## the reaction AlH3(N(CH3)3)* → AlH2(N(CH3)3)* + H* on Al-terminated Ni2Al3(10-11)
harmonic transition-state theory on optB88-vdW//rev-vdW-DF2 results
remark: the same calculation in rev-vdW-DF2 missed its lab check on barriers
log10(k_f/s⁻¹) at 200 °C: 9.1
log10(k_f/s⁻¹) at 300 °C: 9.9
log10(k_f/s⁻¹) at 400 °C: 10.5
log10(k_rev/s⁻¹) at 300 °C, per site at unit coverages: 9.6
log10 γ at 300 °C, γ = reaction probability per gas-surface collision: 0.0

## reaction Co(iPr-dad)2* → Co(CH3CH(CH3)NCHCNCH(CH3)CH3)(iPr-dad)* + H* on Co/Si-terminated CoSi(100) precovered with 0.6 iPr-dad per nm², 1.56 nm² cell, iPr-dad: 1,4-diisopropyl-1,4-diazabutadiene
harmonic transition-state theory on optB88-vdW//rev-vdW-DF2 results
remark: the same calculation in rev-vdW-DF2 missed its lab check on clean surfaces' barriers; may be too fast, as any rise to the separated fragments isn't counted
log10(k_f/s⁻¹) at 200 °C: 7.7
log10(k_f/s⁻¹) at 300 °C: 8.7
log10(k_f/s⁻¹) at 400 °C: 9.4

## reaction Cu(CH3CH(CH2)CH3)* + H* → Cu* + CH3CH(CH3)CH3* on Al/Cu-terminated θ-CuAl2(101)
harmonic transition-state theory on optB88-vdW//rev-vdW-DF2 results
remark: the same calculation in rev-vdW-DF2 missed its lab check on barriers; a bond is so stretched that an adsorbate may be little more than its pieces; the barrier may be far too high, as the path may not begin at the reactant's lowest pose; the path may not begin at the reactant's pose
log10 of the site-normalized forward rate constant in s⁻¹ at unit coverages, 200 °C: 2.4
log10 of the site-normalized forward rate constant in s⁻¹ at unit coverages, 300 °C: 4.3
log10 of the site-normalized forward rate constant in s⁻¹ at unit coverages, 400 °C: 5.7

## the reaction CHCHCCH* → CHCCHC* + H* on Rh(100)
harmonic transition-state theory on r²SCAN+rVV10//rev-vdW-DF2 results
remark: the same calculation in rev-vdW-DF2 missed its lab check on barriers
log10(k_f/s⁻¹) at 200 °C: 7.2
log10(k_f/s⁻¹) at 300 °C: 8.3
log10(k_f/s⁻¹) at 400 °C: 9.1
log10(k_rev/s⁻¹) at 300 °C, per site at unit coverages: 7.0

## reaction Al(iPr-amd)Cl* → AlCl* + iPr-amd* on Al/Cu-terminated η2-CuAl(001) (axes b < c < a), iPr-amd: N,N'-diisopropylacetamidinate
harmonic transition-state theory on RPBE//rev-vdW-DF2 results
remark: DFT didn't follow the whole path
log10(k_f/s⁻¹) at 200 °C: 1.6
log10(k_f/s⁻¹) at 300 °C: 3.9
log10(k_f/s⁻¹) at 400 °C: 5.5
log10(k_rev/s⁻¹) at 300 °C, per site at unit coverages: 2.0

## elementary step SiHI₃* → SiI₃* + H* on Si-terminated MoSi₂(101̄1) (hexagonal phase)
harmonic transition-state theory on RPBE//rev-vdW-DF2 results
remark: the saddle is mainly another motion than the bond's breaking; further bonds break past the saddle; the reactant is unbound in this method, so this means little
log10(k_f/s⁻¹) at 200 °C: 9.4
log10(k_f/s⁻¹) at 300 °C: 10.0
log10(k_f/s⁻¹) at 400 °C: 10.4

## reaction Mo(PhEt)* → Mo* + PhEt* on Mo(110), PhEt: ethylbenzene
harmonic transition-state theory on r²SCAN+rVV10//rev-vdW-DF2 results
remark: the same calculation in rev-vdW-DF2 missed its lab check on barriers; an adsorbate's ring lies on the surface, and has nearly left its metal
log10(k_f/s⁻¹) at 200 °C: 7.4
log10(k_f/s⁻¹) at 300 °C: 8.4
log10(k_f/s⁻¹) at 400 °C: 9.1

## reaction SiH₃CH₃* → CH₃* + SiH₃* on Ni/Si-terminated NiSi(111) precovered with 2.6 PF₃ per nm², surface cell area 1.16 nm²
harmonic transition-state theory on optB88-vdW//rev-vdW-DF2 results
remark: the same calculation in rev-vdW-DF2 missed its lab check on clean surfaces' barriers
log10(k_f/s⁻¹) at 200 °C: -4.9
log10(k_f/s⁻¹) at 300 °C: -2.0
log10(k_f/s⁻¹) at 400 °C: 0.0
log10(k_rev/s⁻¹) at 300 °C, per site at unit coverages: -12.0
log10 of the reactive sticking probability at 300 °C, assuming no blocking by the layer: -13.8

## the reaction CCHCHCHC* → CHCHCHC* + C* on Ru/Si-terminated CsCl-type RuSi(110) precovered with 14.4 Si per nm², 0.97 nm² cell
harmonic transition-state theory on r²SCAN+rVV10//rev-vdW-DF2 results
remark: the same calculation in rev-vdW-DF2 missed its lab check on clean surfaces' barriers; the surface itself rearranges; the barrier may be too high, as the path starts above the reactants' lowest state; the layer rearranges into a higher form than its reference, and a lower one may exist
log10(k_f/s⁻¹) at 200 °C: -4.9
log10(k_f/s⁻¹) at 300 °C: -1.8
log10(k_f/s⁻¹) at 400 °C: 0.4
log10(k_rev/s⁻¹) at 300 °C, per site at unit coverages: 4.0

## the reaction Hf(HCl)(NH)Cl* → Hf(NH)Cl* + HCl* on Hf/N-terminated HfN(100)
harmonic transition-state theory on RPBE//rev-vdW-DF2 results
remark: freeing the products takes more than this barrier; a reactant or product has no intact minimum; further bonds break past the saddle
log10(k_f/s⁻¹) at 200 °C: 11.7
log10(k_f/s⁻¹) at 300 °C: 11.8
log10(k_f/s⁻¹) at 400 °C: 11.9

## SiH₄* + I* → SiH₃* + HI* step on the (0001) surface of Ti₅Si₃ with mixed Si/Ti termination
harmonic transition-state theory on rev-vdW-DF2 results
remark: this method missed its lab check on barriers; the program warned about an electronic state; a much lower path may exist; the path's real top is probably higher; only an estimate, as no saddle converged
log10 of the site-normalized forward rate constant in s⁻¹ at unit coverages, 200 °C: -18.7
log10 of the site-normalized forward rate constant in s⁻¹ at unit coverages, 300 °C: -13.0
log10 of the site-normalized forward rate constant in s⁻¹ at unit coverages, 400 °C: -9.0
log10(k_rev/s⁻¹) at 300 °C, per site at unit coverages: 7.0

## reaction Ir(EtCp)(chd)* → Ir(EtCp)* + chd* on Ir(111) precovered with 3.7 NH per nm², 1.61 nm² cell, chd: 1,3-cyclohexadiene
harmonic transition-state theory on RPBE//rev-vdW-DF2 results
remark: the layer has a lower arrangement that the search missed; the search may have missed a lower arrangement of the layer; DFT didn't follow the whole path; may be too fast, as any rise to the separated fragments isn't counted; the reactant is unbound in this method, so this means little
log10(k_f/s⁻¹) at 200 °C: -4.3
log10(k_f/s⁻¹) at 300 °C: -1.2
log10(k_f/s⁻¹) at 400 °C: 1.1

## the reaction N2H4* → NH2NH* + H* on Ru(0001) precovered with 2.9 tmm per nm², 1.02 nm² cell, tmm: trimethylenemethane
harmonic transition-state theory on RPBE//rev-vdW-DF2 results
remark: the reactant is unbound in this method, so this means little
log10(k_f/s⁻¹) at 200 °C: 7.9
log10(k_f/s⁻¹) at 300 °C: 9.0
log10(k_f/s⁻¹) at 400 °C: 9.8

## Zr(CH₃)₂* scission to Zr(CH₂)(CH₃)* + H* on Si-terminated ZrSi₂ (021) (axis convention c < a < b)
harmonic transition-state theory on rev-vdW-DF2 results
remark: this method missed its lab check on barriers
log10(k_f/s⁻¹) at 200 °C: 5.7
log10(k_f/s⁻¹) at 300 °C: 6.8
log10(k_f/s⁻¹) at 400 °C: 7.6
log10(k_rev/s⁻¹) at 300 °C, per site at unit coverages: 0.2

## reaction IrCl(CO)3* → IrCl(CO)2* + CO* on Si-terminated IrSi(011) (axes b < a < c) precovered with 7.6 CH3 per nm², surface cell area 1.57 nm²
harmonic transition-state theory on RPBE//rev-vdW-DF2 results
remark: an adsorbed state may be short-lived; the layer rearranges into a higher form than its reference, and a lower one may exist; may be too fast, as any rise to the separated fragments isn't counted; the reactant is unbound in this method, so this means little
log10(k_f/s⁻¹) at 200 °C: -18.6
log10(k_f/s⁻¹) at 300 °C: -13.5
log10(k_f/s⁻¹) at 400 °C: -10.0

## SiH₃CH₂CHCH₂* → SiH₂CH₂CHCH₂* + H* on Co/Si-terminated CoSi₂(110)
harmonic transition-state theory on r²SCAN+rVV10//rev-vdW-DF2 results
remark: the same calculation in rev-vdW-DF2 missed its lab check on barriers; it probably has a faster way to split; the saddle is mainly another motion than the bond's breaking
log10(k_f/s⁻¹) at 200 °C: 6.7
log10(k_f/s⁻¹) at 300 °C: 7.7
log10(k_f/s⁻¹) at 400 °C: 8.4
log10(k_rev/s⁻¹) at 300 °C, per site at unit coverages: -1.4
log10 γ at 300 °C, γ = reaction probability per gas-surface collision: 0.0

## reaction SiH3CH3* → CH3* + SiH3* on Si-terminated tetragonal WSi2(112) precovered with 4.8 CH3 per nm², surface cell area 1.24 nm²
harmonic transition-state theory on rev-vdW-DF2 results
remark: this method missed its lab check on clean surfaces' barriers; the surface itself rearranges; the layer rearranges into a higher form than its reference, and a lower one may exist; DFT didn't follow the whole path; further bonds break past the saddle
log10(k_f/s⁻¹) at 200 °C: -7.5
log10(k_f/s⁻¹) at 300 °C: -4.4
log10(k_f/s⁻¹) at 400 °C: -2.2
log10(k_rev/s⁻¹) at 300 °C, per site at unit coverages: 4.9
log10 of the reactive sticking probability at 300 °C, assuming no blocking by the layer: -17.8

## cleavage of fluorine from surface-bound AlClF₂, with AlClF and F both staying adsorbed, on NiAl(100) terminated by aluminum
harmonic transition-state theory on RPBE//rev-vdW-DF2 results
log10(k_f/s⁻¹) at 200 °C: 9.6
log10(k_f/s⁻¹) at 300 °C: 10.2
log10(k_f/s⁻¹) at 400 °C: 10.6
log10(k_rev/s⁻¹) at 300 °C, per site at unit coverages: 8.8
log10 γ at 300 °C, γ = reaction probability per gas-surface collision: 0.0

## cleavage of chlorine from surface-bound SiBrCl₂, with SiBrCl and Cl both staying adsorbed, on Mo₅Si₃(110) terminated by silicon
harmonic transition-state theory on rev-vdW-DF2 results
remark: this method missed its lab check on barriers
log10(k_f/s⁻¹) at 200 °C: 9.6
log10(k_f/s⁻¹) at 300 °C: 10.2
log10(k_f/s⁻¹) at 400 °C: 10.6
log10(k_rev/s⁻¹) at 300 °C, per site at unit coverages: 2.6

## the reaction cyclo[C(CO)CHCHCHCH]* + O* → cyclo[C(CO)CCHCHCH]* + OH* on Pt(111)
harmonic transition-state theory on r²SCAN+rVV10//rev-vdW-DF2 results
remark: the same calculation in rev-vdW-DF2 missed its lab check on barriers
log10 of the site-normalized forward rate constant in s⁻¹ at unit coverages, 200 °C: -2.6
log10 of the site-normalized forward rate constant in s⁻¹ at unit coverages, 300 °C: 0.3
log10 of the site-normalized forward rate constant in s⁻¹ at unit coverages, 400 °C: 2.3
log10(k_rev/s⁻¹) at 300 °C, per site at unit coverages: 5.6

## reaction Ti(CH3)Cl3* → Ti(CH2)Cl3* + H* on Al-terminated γ-TiAl(110) precovered with 8.8 H per nm², surface cell area 1.37 nm²
harmonic transition-state theory on optB88-vdW//rev-vdW-DF2 results
remark: the same calculation in rev-vdW-DF2 missed its lab check on clean surfaces' barriers; may be too fast, as any rise to the separated fragments isn't counted
log10(k_f/s⁻¹) at 200 °C: 1.0
log10(k_f/s⁻¹) at 300 °C: 3.1
log10(k_f/s⁻¹) at 400 °C: 4.6
log10 of the reactive sticking probability at 300 °C, assuming no blocking by the layer: 0.0

## reaction Si2H6* → 2 SiH3* on Si-terminated PtSi(011) (axes b < a < c) precovered with 5.1 F per nm², surface cell area 1.58 nm²
harmonic transition-state theory on optB88-vdW//rev-vdW-DF2 results
remark: the same calculation in rev-vdW-DF2 missed its lab check on clean surfaces' barriers; it may split as it lands; only an estimate, as no saddle converged
log10(k_f/s⁻¹) at 200 °C: -8.8
log10(k_f/s⁻¹) at 300 °C: -5.1
log10(k_f/s⁻¹) at 400 °C: -2.4

## reaction Rh(CH2CHCH2)* → Rh* + CH2CHCH2* on Si-terminated MnP-type RhSi(011) (axes b < a < c) precovered with 15.2 Si per nm², surface cell area 1.58 nm²
harmonic transition-state theory on rev-vdW-DF2 results
remark: this method missed its lab check on clean surfaces' barriers; the saddle has no imaginary mode on a rigid slab; the surface itself rearranges
log10(k_f/s⁻¹) at 200 °C: 8.1
log10(k_f/s⁻¹) at 300 °C: 9.0
log10(k_f/s⁻¹) at 400 °C: 9.6
log10(k_rev/s⁻¹) at 300 °C, per site at unit coverages: 9.0

## H stripping from SiHOC(CH₃)(CHC(CH₃)(O))* to SiOC(CH₃)(CHC(CH₃)(O))* + H* on ScSi(010) with Sc/Si termination (axes c < a < b)
harmonic transition-state theory on rev-vdW-DF2 results
remark: this method missed its lab check on barriers; the barrier may be too low, as DFT didn't follow the whole path
log10(k_f/s⁻¹) at 200 °C: 5.5
log10(k_f/s⁻¹) at 300 °C: 6.9
log10(k_f/s⁻¹) at 400 °C: 7.9
log10(k_rev/s⁻¹) at 300 °C, per site at unit coverages: 6.6

## the reaction AlClF* → AlCl* + F* on Al-terminated D023-ZrAl3(110)
harmonic transition-state theory on r²SCAN+rVV10//rev-vdW-DF2 results
remark: the same calculation in rev-vdW-DF2 missed its lab check on barriers
log10(k_f/s⁻¹) at 200 °C: 6.8
log10(k_f/s⁻¹) at 300 °C: 7.9
log10(k_f/s⁻¹) at 400 °C: 8.7
log10(k_rev/s⁻¹) at 300 °C, per site at unit coverages: 9.6

## the reaction Ru(acac)* + H* → Ru* + Hacac* on Al/Ru-terminated RuAl(110), Hacac: acetylacetone (enol), acac: acetylacetonate
harmonic transition-state theory on RPBE//rev-vdW-DF2 results
remark: the saddle is only one stage's, and another may be higher; a much lower path may exist; DFT didn't follow the whole path
log10 of the site-normalized forward rate constant in s⁻¹ at unit coverages, 200 °C: -8.3
log10 of the site-normalized forward rate constant in s⁻¹ at unit coverages, 300 °C: -4.6
log10 of the site-normalized forward rate constant in s⁻¹ at unit coverages, 400 °C: -2.0
log10(k_rev/s⁻¹) at 300 °C, per site at unit coverages: 4.3